## OH-terminated α-cristobalite SiO2(101) bearing 4.9 single Si–OH groups per square nanometer, N atom (in C6H19GaHfN3O2; bonded to 2 C and Hf; one of 3 alike) of the adsorbed product of the step Ga-O-H* + Hf(NMe2)4 → Ga-O-Hf(NMe2)3* + HNMe2 (earlier: GaMe3 binds at O-H and loses Me as CH4, then H2O replaces the grafted group's Me with OH, releasing CH4 (twice)), coverage 0.61 per nm²
r2SCAN ΔSCF on r2SCAN+rVV10 geometries results
remark: not checked against measurements; the product may have lower forms
ΔEB(N 1s) vs. N bonded to 2 C and 1 Hf in Hf(NMe2)4(g): 0.35 eV
initial-state contribution to ΔCEBE(N 1s) w.r.t. N bonded to 2 C and Hf in an isolated Hf(NMe2)4 molecule: 0.92 eV
core-hole screening contribution to the N 1s core-level shift with respect to N bound to 2 C and Hf in gas-phase TDMAH: -0.57 eV